DFT results

## K3PmSm2O6 (C2/m)
DFT-r2SCAN results
hole mass (along b): 1.9 m_e
hole mass (along a): 1.9 m_e
hole mass (normal to the ab plane): 7.2 m_e

## MgCrF5 (Immm)
r²SCAN+U results
hole mass (along c): 15 m_e
hole mass (along b): 20 m_e
hole mass (along a): 49 m_e

## CaVO2(PO4) (P21/c)
DFT-r2SCAN results
hole mass (at 2° from [10−1]): 2.7 m_e
hole mass (at 22° from [101]): 6.0 m_e
hole mass (along b): 9.6 m_e

## potassium hexachloromolybdate(III) (K3MoCl6) (P21/c)
r²SCAN+U+rVV10 results
hole mass (at 3° from a): 7.5 m_e
hole mass (along b): 16 m_e

## CrTiSnO6 (P42nm)
r²SCAN+U results
hole mass (in the ab plane): 2.3 m_e
hole mass (along c): 5.3 m_e

## FrLuPo2 (R-3m)
r²SCAN+rVV10 results
hole mass (in the ab plane): 0.32 m_e
hole mass (along c): 2.9 m_e

## Na3HoI6 (C2)
r²SCAN+rVV10 results
hole mass (at 4° from the normal to the ab plane): 0.93 m_e
hole mass (at 4° from a): 2.4 m_e
hole mass (along b): 3.3 m_e

## K2Pb(SeO4)2 (R-3m)
DFT-r2SCAN results
hole mass (in the ab plane): 2.2 m_e
hole mass (along c): 7.0 m_e

## C10H14Cu2I2N4Se2 (P21/c)
r²SCAN+rVV10 results
hole mass (along c): 3.6 m_e
hole mass (along b): 15 m_e

## octalithium stannate (Li8SnO6) (R-3)
DFT-r2SCAN results
hole mass (in the ab plane): 2.5 m_e
hole mass (along c): 6.0 m_e

## YTaPd2Sn2 (Pmn21)
DFT-r2SCAN results
hole mass (along b): 0.47 m_e
hole mass (along c): 0.78 m_e
hole mass (along a): 1.9 m_e

## C16H14N4O6 (C2/c)
r²SCAN+rVV10 results
hole mass (along b): 7.0 m_e
hole mass (along c): 29 m_e